According to DFT (r2SCAN), wurtzite InN [P63mc] has a frequency of the lowest Γ-point optical mode (negative values denote imaginary frequencies) of 87.00 1/cm.

At the SevenNet-0 (machine-learned potential) level, a two-dimensional crystal of WSSe shows a frequency of the lowest Γ-point optical mode (negative values denote imaginary frequencies) of 132.2 1/cm.

According to PET-OMat-S (machine-learned potential), cubic perovskite barium stannate (uniaxially strained by +0.75% along [110]) has a frequency of the lowest Γ-point optical mode (negative values denote imaginary frequencies) of 113.5 1/cm.

At the PET-OMat-S (machine-learned potential) level, Al3PAs2 [I-4m2] shows a frequency of the lowest Γ-point optical mode (negative values denote imaginary frequencies) of 90.56 1/cm.

At the DFT (r2SCAN) level, marcasite-type iron diselenide [Pnnm] shows a frequency of the lowest Γ-point optical mode (negative values denote imaginary frequencies) of 152.4 1/cm.

According to DFT-PBE, TiSn3S8 [R-3m] (on the lattice of ZrSn3S8) has a frequency of the lowest Γ-point optical mode (negative values denote imaginary frequencies) of -88.95 1/cm.

According to MACE-MPA-0 (machine-learned potential), Na4Au3 [Cmmm] has a frequency of the lowest Γ-point optical mode (negative values denote imaginary frequencies) of 21.29 1/cm.

At the PBE+D3(BJ) level, antimony sulfide (Sb2S3) [R-3m] shows a frequency of the lowest Γ-point optical mode (negative values denote imaginary frequencies) of 55.75 1/cm.

According to PBE+D3(BJ), Ca2Hg3Sn [R-3m] has a frequency of the lowest Γ-point optical mode (negative values denote imaginary frequencies) of -39.39 1/cm.

At the SevenNet-0 (machine-learned potential) level, FeIrMn2 [Fm-3m] shows a frequency of the lowest Γ-point optical mode (negative values denote imaginary frequencies) of 96.46 1/cm.

At the PBE+D3(BJ) level, ZrPCl [P3m1] ((0001) in-plane biaxial strain of +1.6%) shows a frequency of the lowest Γ-point optical mode (negative values denote imaginary frequencies) of 129.6 1/cm, a relative permittivity εr (electronic contribution, averaged over directions) of 9.586 and a long-wavelength refractive index n∞ averaged over polarisation directions of 3.096.

At the DFT-PBE level, barium sulfide (BaS) [P63/mmc] (+2.4% axial strain along [1-100] at fixed cross-section) shows a frequency of the lowest Γ-point optical mode (negative values denote imaginary frequencies) of 41.23 1/cm.

At the DFT-PBEsol level, Zn3InAlO6 [R3m] (uniaxially strained by +2% along [0001]) shows a frequency of the lowest Γ-point optical mode (negative values denote imaginary frequencies) of 54.87 1/cm.

At the PET-MAD-S 1.6 (machine-learned potential) level, NaLuSe2 [R-3m] (at the lattice parameters of NaLuS2) shows a frequency of the lowest Γ-point optical mode (negative values denote imaginary frequencies) of 131.5 1/cm.

According to DFT-PBE, ordered Ba0.5Sr0.5O [R-3m] ((0001) in-plane biaxial strain of -4.5%) has a frequency of the lowest Γ-point optical mode (negative values denote imaginary frequencies) of 77.90 1/cm and a relative permittivity εr (electronic contribution, averaged over directions) of 4.171.

According to DFT-PBEsol, MgZnTe2 [P3m1] has a frequency of the lowest Γ-point optical mode (negative values denote imaginary frequencies) of 36.57 1/cm.

According to DFT-PBEsol, ordered Hg0.5Zn0.5S0.5Se0.5 [R3m] has a frequency of the lowest Γ-point optical mode (negative values denote imaginary frequencies) of 33.26 1/cm.

According to DFT-PBE, H2HfTeO6 [R-3] has a frequency of the lowest Γ-point optical mode (negative values denote imaginary frequencies) of -1367 1/cm.

According to Tersoff (force field), ordered Si0.5Ge0.5 [P1] (under 5 GPa pressure) (remark: doubtful: it relaxed to a cell whose proportions differ from the given one's by over 8%) has a frequency of the lowest Γ-point optical mode (negative values denote imaginary frequencies) of 112.8 1/cm.

At the SevenNet-0 (machine-learned potential) level, ordered Sn0.5Si0.5O2 [P63] shows a frequency of the lowest Γ-point optical mode (negative values denote imaginary frequencies) of -59.67 1/cm.

At the DFT-PBE level, cupric oxide (CuO) [P42/mmc] (uniaxially strained by -2% along [110]) shows a frequency of the lowest Γ-point optical mode (negative values denote imaginary frequencies) of 171.4 1/cm.

According to PET-OMat-S (machine-learned potential), rock-salt scandium nitride [Fm-3m] ((001) in-plane biaxial strain of +1.5%) has a frequency of the lowest Γ-point optical mode (negative values denote imaginary frequencies) of 223.9 1/cm.

At the DFT-PBE level, wurtzite magnesium telluride (uniaxially strained by +2.4% along [0001]) shows a frequency of the lowest Γ-point optical mode (negative values denote imaginary frequencies) of 40.38 1/cm, a relative permittivity εr (electronic contribution, averaged over directions) of 5.547, a long-wavelength refractive index n∞ averaged over polarisation directions of 2.355 and a birefringence Δn (ne − no) of 0.030.

According to PET-OMat-S (machine-learned potential), TiPtAl2 [Pmn21] has a frequency of the lowest Γ-point optical mode (negative values denote imaginary frequencies) of 67.64 1/cm.